With HSE06, we obtain for monoclinic Al2SeSBr2 (Cm, monoclinic) a computed least direct gap of 4.12 eV, a computed band gap with spin-orbit coupling of 4.00 eV and a computed least direct gap with spin-orbit coupling of 4.00 eV.
Calculations on BaTiSe3 (P63/mmc) with r2SCAN+rVV10 yield an interband ε2 (0.5 eV) of 15, an interband ε2 (0.75 eV) of 4.6, an interband ε2 (1 eV) of 3.2, an interband ε2 (1.25 eV) of 6.0, an interband ε2 (1.5 eV) of 8.7 and an interband ε2 (2 eV) of 7.3.
With HSE06, we obtain for monoclinic Al2Sn2Se5 (C2/m, monoclinic) a computed least direct gap of 1.05 eV, a computed band gap with spin-orbit coupling of 0.84 eV and a computed least direct gap with spin-orbit coupling of 1.04 eV.
Calculations on orthorhombic Ca2Ni2Ga (Immm, orthorhombic) with r2SCAN yield a width of hyperbolic range of 0.00 eV and a mean interband ε2 from 800 to 2500 nm of 29.
With r2SCAN+rVV10, we obtain for triclinic C4H6F4Li2N2O11S4 (P-1, triclinic) an energy above hull of 274 meV/atom, a cohesive energy of 4.28 eV/atom and a density of 2.02 g/cm³.
Calculations on orthorhombic La3MnC3 (Cmcm, orthorhombic) with r2SCAN yield a Neel temperature of 103 K, a mean field temperature of 195 K, a Curie Weiss temperature of 89 K, a magnon bandwidth of 251 meV, a fastest magnon speed of 53 km/s and a slowest magnon speed of 18 km/s.
With r2SCAN+rVV10, we obtain for trigonal FrAu3S2 (P-3m1, trigonal) an electron density of states mass of 0.75 m_e, an effective density of conduction states at 300 K of 1.6e+19 per cm³, a distance to the next conduction band of 0.96 eV, a hole mass of 0.66 m_e, a hole density of states mass of 1.2 m_e and an effective density of valence states at 300 K of 3.3e+19 per cm³.
Calculations on monoclinic NaLa2CoO6 (P2_1/c, monoclinic) with r2SCAN+U yield a nearest neighbours (Co–O) of 1.84 Å, a nearest neighbours (Na–O) of 2.20 Å and a nearest neighbours (La–O) of 2.43 Å.
With r2SCAN, we obtain for monoclinic SrTi(PO4)2 (C2/c, monoclinic) a shear modulus of 49.7 GPa, a Young's modulus of 122 GPa, a Poisson ratio of 0.23, a density of 3.47 g/cm³, a hydrostatic bulk modulus of 67.3 GPa and a universal anisotropy index of 0.73. In the lab, SrTi(PO4)2 (C2/c) shows a density of 3.492 g/cm³ (single crystal, 298 K, X-ray density, single-crystal X-ray diffraction).
With r2SCAN, we obtain for orthorhombic Mg2Rh3Al (Cmmm, orthorhombic) a reflectance (450 nm) of 50 %, a reflectance (550 nm) of 54 %, a reflectance (633 nm) of 54 % and a reflectance (650 nm) of 54 %.
Calculations on NaCaPS4 (P21/m) with r2SCAN shifted to the HSE06 gap yield a refractive index at long wavelengths of 2.09, an electronic permittivity of 4.38, a refractive index at 589 nm of 2.16, a birefringence at long wavelengths of 0.046, a birefringence at 589 nm of 0.055 and a Abbe number of 22.
Calculations on beta-lithium ammonium sulfate (Pna2_1, orthorhombic) with r2SCAN yield an electrons per atom (filled shells, O 2p) of 5.0 and a band centre from the valence band top (filled shells, O 2p) of -2.52 eV.